Calculated properties

[r²SCAN] HfTiCrMn3 (#186): formation energy from the elements = -0.1 eV per atom
[r²SCAN+rVV10] cuprite copper(I) oxide, without spin polarization: formation energy from the elements = -0.5 eV per atom; vs experimental value: Cu2O (cuprite, Pn-3m): formation enthalpy = -168.6 kJ/mol (298 K)
[r²SCAN] Mn2CoSi3 (#4): formation energy from the elements = -0.4 eV per atom
[r²SCAN] Th5IrGa3P3 (P3m1): formation energy from the elements = -1.2 eV per atom
[GGA-PBEsol] NaCr5C9Se8 (#12): formation energy from the elements = -0.3 eV per atom
[r²SCAN] Cu5InO4 (#13): formation energy from the elements = -0.8 eV per atom
[r²SCAN+rVV10] CsSrBi (#62): formation energy from the elements = -0.9 eV per atom
[r²SCAN] MoMn3Al2C2 (P3m1): formation energy from the elements = -0.2 eV per atom
[r²SCAN] MnInAl2 (#136): formation energy from the elements = 0.0 eV per atom
[r²SCAN] YGe3N5 (#33): formation energy from the elements = -0.3 eV per atom
[HSE] lanthanum disilicate (#15): formation energy from the elements = -3.3 eV per atom
[r²SCAN] VO2F (P1): formation energy from the elements = -2.6 eV per atom
[r²SCAN+rVV10] Li2BeF4 (R-3): formation energy from the elements = -3.3 eV per atom; vs experimental value: formation enthalpy = -544.18 kcal/mol (298 K)
[HSE06+D3] CoHfS3 (#164): formation energy from the elements = -1.3 eV per atom
[r²SCAN+U] BaCoInO4 (P21/c): formation energy from the elements = -2.0 eV per atom
[r²SCAN+U] AlVBO4 (#62): formation energy from the elements = -2.8 eV per atom
[r²SCAN] Sc4TiN5 (#139): formation energy from the elements = -2.1 eV per atom
[r²SCAN+U] magnesium orthogermanate (#65), without spin polarization: formation energy from the elements = -2.6 eV per atom
[r²SCAN] V5O6 (P3112): formation energy from the elements = -2.5 eV per atom
[r²SCAN+rVV10] Sc2Ag3Sb3 (P4mm): formation energy from the elements = -0.5 eV per atom
[r²SCAN] Co3SnSi (#187): formation energy from the elements = -0.1 eV per atom
[r²SCAN] germanium(IV) nitride (#220): formation energy from the elements = -0.1 eV per atom; vs experimental value: Ge3N4 (phase not stated): formation enthalpy = -61.9 kJ/mol (298 K)
[r²SCAN] hexagonal yttrium orthophosphate: formation energy from the elements = -3.3 eV per atom
[r²SCAN] TaSn (#51): formation energy from the elements = 0.0 eV per atom
[r²SCAN+U] CaAgCoF6 (#2): formation energy from the elements = -2.6 eV per atom
[r²SCAN+rVV10] ZnAl2GeSe6 (#33): formation energy from the elements = -0.8 eV per atom
[r²SCAN] Cu5ScO4 (#13): formation energy from the elements = -1.3 eV per atom
[r²SCAN+U] NiCoFeO2(BO3) (#55): formation energy from the elements = -1.8 eV per atom
[r²SCAN] CoInSn2 (P21/m): formation energy from the elements = 0.1 eV per atom
[r²SCAN] Mn2WAl (#225): formation energy from the elements = -0.1 eV per atom
[r²SCAN] NdZr3Ta2 (#129): formation energy from the elements = 0.1 eV per atom
[r²SCAN+rVV10] Zn5CN2 (#1): formation energy from the elements = 0.0 eV per atom